First-principles data

A defect pair of an Al vacancy and a Hf substitutional on Al in theta-Al2O3 (charge -1, spin 1/2, on the Al site with 4 O at a mean 1.77 Å and the Al site with 6 O at a mean 1.93 Å, about Cs symmetry, nucleus: Al with 4 O at 1.75 to 1.80 Å, 3.13 Å from the atom with the most spin, mean of 2 alike) was studied in PBEsol on HSE06 geometries, where its ²⁷Al quadrupolar coupling constant equals 5.57 MHz and its Voronoi atomic spin population ρ equals -0.001 electrons.
Within PBEsol on HSE06 geometries, a defect pair of an Al vacancy and a Sc substitutional on Al in wurtzite AlN in P63mc (charge 0, spin 3/2, about Cs symmetry, nucleus: Al with 4 N at 1.86 to 1.89 Å, 3.8 Å from the atom with the most spin, mean of 2 alike) is found to have a ²⁷Al quadrupolar coupling constant of -3.13 MHz and a Voronoi atomic spin population ρ of 0.002 electrons.